a free-standing (001) film of 6 cation layers cut from polar orthorhombic (Pca21) Hf0.5Zr0.5O2, polar axis c, Hf and Zr in alternate planes, 1×2 cell, with 2 × (OH⁻ added on the positive face and H⁺ added on the negative face), doped with 1 Ge for Hf per 53 Å² cell, dopants in the outermost cation layer at the polarization's negative face by LDA on r²SCAN+rVV10 geometries (remark: not checked against measurements; includes a lasting rearrangement of the host; sensitive to the arrangement of H) => doping-induced shift of the vacuum level at the positive polar face relative to that at the negative polar face -1.26 eV